Calculated properties

Q: What does r2SCAN give for polar o-Hf₀.₅Zr₀.₅O₂ with 9.38% of the cations replaced by Mg and 4.69% of the O sites left vacant as compensation (stress-free, Zr₁₅Hf₁₄Mg₃O₆₁ SQS supercell, one configuration) (remark: not checked against measurements)?
A: The calculated band gap Eg (counting any defect levels) is 4.16 eV.

Task: estimate the B2GP-PLYP-D3(BJ)//ωB97X-D3(BJ) result for gaseous BCl3(PMe3) (name: trichloro(trimethylphosphine)boron) (remark: not checked against measurements).
Answer: vertical ionization potential 9.65 eV and adiabatic ionization energy (cation is a weakly bound complex of fragments) 8.76 eV